Calculated properties

Crystal & Symmetry & Method & vib. free energy (50 K) [meV per atom] & vib. free energy (100 K) [meV per atom] & vib. free energy (200 K) [meV per atom] & vib. free energy (298 K) [meV per atom] & vib. free energy (600 K) [meV per atom] & vib. free energy (1000 K) [meV per atom] \\
\hline
CaMn$_{3}$O$_{13}$P$_{3}$ & P2$_{1}$/m & r2SCAN+U & 88 & 86 & 79 & 65 & -10 & -161 \\